First-principles data

Q: What does r2SCAN give for HfTiCN (space group P4/nmm)?
A: The bulk modulus is 260 GPa.

Q: What does r2SCAN give for Rb3CuSi4 (space group Pmmn)?
A: The net magnetic moment is 0.00 μB/atom.

Task: estimate the HSE06 result for orthorhombic La2TiO5.
Answer: computed least direct gap 5.33 eV, density 5.47 g/cm³ and energy above competing phases -38 meV/atom
In the lab, it shows a density of 5.5 g/cm³.

Task: estimate the DD-r2SCANH with spin-orbit coupling result for ordered Mg0.75Zn0.25O (space group I4/mmm).
Answer: excess of the least direct gap over the band gap by DD-r2SCANH 1.06 eV

Q: What does r2SCAN give for Ge31As12 (space group R32)?
A: The net magnetic moment is 0.00 μB/atom.

Task: estimate the r2SCAN result for the (310) surface of Be2Ga2Al4O11 (space group C2/c).
Answer: surface energy 1.61 J/m2

Task: estimate the r2SCAN result for SrHf2N3 (space group C2/m).
Answer: shear modulus 137 GPa and Young's modulus 332 GPa

Task: estimate the HSE06 result for MoBSe3 (space group P-3m1).
Answer: computed band gap 1.54 eV

Q: What does r2SCAN give for CoAl3O6 (space group R-3)?
A: The volume is 8.5 Å³/atom.

Q: What does r2SCAN+U give for perovskite InCrO3?
A: The volume is 10.5 Å³/atom.

Task: estimate the r2SCAN+rVV10 result for SrAg2Si2 (space group I4/mmm).
Answer: density 5.99 g/cm³, energy above competing phases 6 meV/atom, cohesive energy 3.90 eV/atom and states at Fermi level 0.27 per eV per atom
Experimentally, SrAg2Si2 (I4/mmm) has a density of 5.94 g/cm³ (ThCr2Si2 type, X-ray density, X-ray diffraction).

Task: estimate the r2SCAN result for the (11-20) LN-type ZnSnO3 surface.
Answer: surface energy 1.57 J/m2

Q: What does r2SCAN give for Ba4Ni21Ga11 (space group Pmm2) (remark: the magnetic order is undecided)?
A: The net magnetic moment is 0.05 μB/atom.

Task: estimate the r2SCAN result for the (010) Nd7VO4Se8 surface (space group Pbam) (remark: on (010), C next to Nd, H to O).
Answer: barrier to splitting adsorbed CH4 in r2SCAN 1.35 eV, barrier to splitting gaseous CH4 in r2SCAN 1.08 eV, energy of CH4's fragments side by side in r2SCAN 1.06 eV and transition-state energy for splitting CH4 in r2SCAN 1.08 eV

Task: estimate the r2SCAN result for the (130) ordered Sn0.1Si0.9 surface (space group Cc) (remark: may be polar).
Answer: surface energy 1.46 J/m2

Task: estimate the r2SCAN result for the (0001) surface of BaTb2Rh3Ir3 (space group P-3m1).
Answer: surface energy 0.76 J/m2

Q: What does r2SCAN give for Ag4TiNb3O12 (space group R3c) (remark: the magnetic order is undecided)?
A: The largest atomic moment is 0.14 μB, the magnetisation is 0.05 T and the size of the spin polarisation at Fermi level is 95 %.

Q: What does r2SCAN+rVV10 give for KPtGa4Ge2 (space group Pmm2)?
A: The net magnetic moment is 0.00 μB/atom.

Task: estimate the r2SCAN result for YInAl2O6 (space group Pmn2_1).
Answer: electronic permittivity by r2SCAN 3.93

Task: estimate the HSE06 result for PbCu12Be5Ge6Se24 (space group C2).
Answer: net magnetic moment 0.00 μB/atom

Q: What does r2SCAN give for CsPb26Se26F (space group Fm-3m)?
A: The shear modulus is 23 GPa and the Young's modulus is 59 GPa.

Q: What does r2SCAN give for the (120) La4SnBiON surface (space group Pmn2_1) (remark: on (120), N next to La, H to La and N)?
A: The barrier to splitting adsorbed NH3 in r2SCAN is 0.81 eV and the transition-state energy for splitting NH3 in r2SCAN is -0.16 eV.

Q: What does r2SCAN give for Ti20Si5B32 (space group P-62m)?
A: The density is 4.43 g/cm³, the energy above competing phases is 49 meV/atom, the cohesive energy is 6.53 eV/atom and the states at Fermi level is 0.20 per eV per atom.

Q: What does r2SCAN give for CaNd2Ga2O7 (space group Cc)?
A: The density is 6.59 g/cm³ and the energy above competing phases is 37 meV/atom.